Computed values

## a free-standing (011) film of 8 cation layers cut from polar orthorhombic (Pca21) ZrO2, polar axis c, with 1 × (F⁻ added on the positive face and H⁺ added on the negative face) per 38 Å² cell
r²SCAN+rVV10 results
remark: not checked against measurements; sensitive to the arrangement of H; the k-mesh can miss a band edge
IP of the P+ surface: 8.17 eV
ionization energy (IE) at the face with negative polarization charge: 5.79 eV
χ (P⁺ surface): 4.34 eV
EA of the negatively polarized surface: 1.96 eV
theoretical band gap E_g (counting any surface states): 3.83 eV

## substrate-free Hf0.5Zr0.5O2 film with a thickness of 8 cation layers, cut parallel to the (110) plane of the polar Pca21 crystal, polar axis: c, cation order: alternating Hf/Zr planes, biaxial strain: -1.5%, adsorbates: none
r²SCAN+rVV10 results
remark: the same calculation in HSE06 missed its lab check; the k-mesh can miss a band edge
average bulk-referenced IP of the two surfaces: 6.16 eV

## free-standing HfO2 slab (parent phase: tetragonal P42/nmc, orientation: (001), cation layers: 8), planes indexed in a 3.6 Å × 3.6 Å × 5.2 Å cell, no surface passivation, after in-plane cell relaxation, using pre-relaxation areas
r²SCAN+rVV10 results
remark: not checked against measurements; the film left that phase as it relaxed, and what it became depends on the search; the k-mesh can miss a band edge
mean ionization potential (IP) of the top and bottom surfaces: 8.44 eV
E_ea averaged over the two sides: 3.79 eV
theoretical band gap E_g (counting any surface states): 4.65 eV